- NbZnAlSi [P4/nmm]: r2SCAN formation energy -0.3 eV per atom
- ScCrF5 [C2/m]: r²SCAN+U formation energy -3.6 eV per atom
- tetragonal GeAs, NSP calculation: r²SCAN+rVV10 formation energy 0.1 eV per atom
- FeS [Fmmm]: r2SCAN formation energy -0.6 eV per atom [observed: FeS (phase not stated): formation enthalpy = -0.49435 eV/atom (298 K)]
- Bi2IrVTe6 [P3]: r²SCAN+rVV10 formation energy -0.3 eV per atom
- YCoHfN3 [Pnma]: r2SCAN formation energy -1.3 eV per atom
- Co5Ge [R32]: r2SCAN formation energy 0.0 eV per atom
- Mn2AlGe2 [P2_1/m]: r2SCAN formation energy -0.1 eV per atom